First-principles data

crystal & space group & method & bulk modulus B [GPa] \\
\hline
Ge$_{4}$S$_{2}$SeTe & #8 & PBEsol & 45 \\